DFT results

| Compound | Case | Theory | Remark | Thermodynamic energy threshold E_thr at 0 K [eV] |
|---|---|---|---|---|
| dissociative electron ionisation of an isolated InHBr molecule into InBr⁺, atomic hydrogen and 2 outgoing electrons | - | PBE0-D3(BJ)//ωB97X-D3(BJ) | not checked against measurements | 9.95 |
| the gas-phase dissociative electron attachment e⁻ + MnI(CO)4 → MnI(CO)3⁻ + CO | - | ωB97M-V//ωB97X-D3(BJ) | not checked against measurements; the double hybrid and the other functionals disagree | -1.01 |
| gas-phase dissociative ionization e⁻ + Al(dmae) → Al + dmae⁺ (rearranged) + 2 e⁻ | dmae: 2-dimethylaminoethoxo | r2SCAN-D4//ωB97X-D3(BJ) | not checked against measurements | 10.13 |
| gas-phase dissociative electron attachment e⁻ + AlMe2(SH) → AlMe2 + SH⁻ | - | CCSD(T)//ωB97X-D3(BJ) | not checked against measurements | 1.97 |
| the gas-phase dissociative ionization e⁻ + ZnMe(vinyl) → ZnMe⁺ + C2H3 + 2 e⁻ | - | r2SCAN-D4//ωB97X-D3(BJ) | not checked against measurements | 10.69 |
| gas-phase dissociative electron attachment e⁻ + TiCp2Me → TiCpMe⁻ + Cp | - | r2SCAN-D4//ωB97X-D3(BJ) | not checked against measurements; a ground state's spin is unsure | 3.48 |
| dissociative (e,2e) reaction of gas-phase Al(O)H leading to neutral AlO and the H⁺ ion | - | r2SCAN-D4//ωB97X-D3(BJ) | not checked against measurements | 16.56 |
| the gas-phase dissociative electron attachment e⁻ + IrBr(CO) → Ir(CO)⁻ + Br | - | B2GP-PLYP-D3(BJ)//ωB97X-D3(BJ) | not checked against measurements | 1.28 |
| dissociative electron ionisation of an isolated TaOCl₃ molecule into TaCl₃⁺, atomic oxygen and 2 outgoing electrons | - | CCSD(T)//ωB97X-D3(BJ) | not checked against measurements | 15.77 |
| the gas-phase dissociative electron attachment e⁻ + Si(OMe)3(OtBu) → Si(OMe)3 + OtBu⁻ | - | B2GP-PLYP-D3(BJ)//ωB97X-D3(BJ) | not checked against measurements | 3.61 |
| the gas-phase dissociative ionization e⁻ + Ir(C4H6) → Ir⁺ + 1,3-C4H6 + 2 e⁻ | ligand: butadiene | CCSD(T)//ωB97X-D3(BJ) | not checked against measurements; a large triples correction; includes a large, rough spin-orbit shift; a ground state's spin is unsure | 10.95 |
| gas-phase dissociative ionization e⁻ + ZrMe → Zr⁺ + CH3 + 2 e⁻ | - | B2GP-PLYP-D3(BJ)//ωB97X-D3(BJ) | not checked against measurements; a ground state's spin is unsure; spin-contaminated; an atom's spin-orbit lowering may be too small | 9.02 |
| gas-phase dissociative electron attachment e⁻ + Hf(NMe2)3(OiPr) → Hf(NMe2)3 + OiPr⁻ | - | B2GP-PLYP-D3(BJ)//ωB97X-D3(BJ) | not checked against measurements | 3.71 |
| gas-phase dissociative electron attachment e⁻ + GeMeI → GeMe⁻ + I | - | ωB97M-V//ωB97X-D3(BJ) | not checked against measurements | 2.08 |
| gas-phase dissociative electron attachment e⁻ + GaMe2(CH2SiMe3) → GaMe2 + CH2SiMe3⁻ | - | B2GP-PLYP-D3(BJ)//ωB97X-D3(BJ) | not checked against measurements | 2.53 |
| gas-phase dissociative ionization e⁻ + Ti(NMe2)2(OH) → Ti(NMe2)(OH)⁺ + NMe2 + 2 e⁻ | - | B2GP-PLYP-D3(BJ)//ωB97X-D3(BJ) | not checked against measurements | 9.71 |
| gas-phase dissociative ionization e⁻ + Rh(Me-amd) → Rh⁺ + Me-amd + 2 e⁻ | Me-amd: N,N'-dimethylacetamidinato | B2GP-PLYP-D3(BJ)//ωB97X-D3(BJ) | not checked against measurements; a ground state's spin is unsure; spin-contaminated; an atom's spin-orbit lowering may be too small | 10.38 |
| the gas-phase dissociative electron attachment e⁻ + AlH2(hmds) → AlH(hmds)⁻ + H | hmds: bis(trimethylsilyl)amido | PBE0-D3(BJ)//ωB97X-D3(BJ) | not checked against measurements | 2.18 |
| the gas-phase dissociative ionization e⁻ + FeCpEt(CO) → FeCpEt⁺ + CO + 2 e⁻ | - | PBE0-D3(BJ)//ωB97X-D3(BJ) | not checked against measurements; a ground state's spin is unsure; a structure keeps a stray imaginary mode | 7.91 |
| the gas-phase dissociative electron attachment e⁻ + SnMe(NH2)3 → SnMe(NH2)2⁻ + NH2 | - | ωB97M-V//ωB97X-D3(BJ) | not checked against measurements | 1.37 |
| gas-phase ion-pair dissociation e⁻ + (SiF₃)₂O → SiF₃OSiF₂⁺ (rearranged) + F⁻ + e⁻ | parent molecule: hexafluorodisiloxane | PBE0-D3(BJ)//ωB97X-D3(BJ) | not checked against measurements | 11.96 |
| the gas-phase ion-pair formation e⁻ + SeO2(OH)2 → SeO(OH)2⁺ + O⁻ + e⁻ | - | PBE0-D3(BJ)//ωB97X-D3(BJ) | not checked against measurements | 11.49 |
| gas-phase ion-pair formation e⁻ + SiMe2(SiMe3) → SiMe2⁻ + SiMe3⁺ + e⁻ | - | PBE0-D3(BJ)//ωB97X-D3(BJ) | not checked against measurements | 8.21 |
| gas-phase dissociative ionization e⁻ + InF3(SMe2) → InF2(SMe2) + F⁺ + 2 e⁻ | - | PBE0-D3(BJ)//ωB97X-D3(BJ) | not checked against measurements | 21.98 |
| the gas-phase dissociative electron attachment e⁻ + AlMe(OH)2 → AlMe(OH) + OH⁻ | - | ωB97M-V//ωB97X-D3(BJ) | not checked against measurements | 3.89 |
| electron-impact cracking of Mo(CO)(PH₃) gas to Mo(PH₃)⁺ + CO + 2e⁻ | - | B2GP-PLYP-D3(BJ)//ωB97X-D3(BJ) | not checked against measurements; a ground state's spin is unsure; the neutral has a lower form | 7.16 |
| the gas-phase dissociative ionization e⁻ + BH3 → BH2⁺ + H + 2 e⁻ | - | ωB97M-V//ωB97X-D3(BJ) | not checked against measurements | 12.68 |
| dissociative attachment process e + Si(O)H₂ → O + SiH₂⁻ in the gas phase | - | B2GP-PLYP-D3(BJ)//ωB97X-D3(BJ) | not checked against measurements | 5.28 |
| reaction ZrH₂F(g) + e⁻ → ZrHF(g) + H⁻(g) | - | PBE0-D3(BJ)//ωB97X-D3(BJ) | not checked against measurements | 2.43 |
| ion-pair production in the gas phase (e + La(SH)₃ → La(SH)₂⁺ + SH⁻ + e) | - | PBE0-D3(BJ)//ωB97X-D3(BJ) | not checked against measurements | 7.43 |
| reaction SiHCl₂(g) + e⁻ → SiCl₂(g) + H⁻(g) | - | PBE0-D3(BJ)//ωB97X-D3(BJ) | not checked against measurements | 1.48 |
| the gas-phase ion-pair formation e⁻ + GaMe3(NHMe2) → GaMe3⁻ + HNMe2⁺ + e⁻ | - | ωB97M-V//ωB97X-D3(BJ) | not checked against measurements | 9.25 |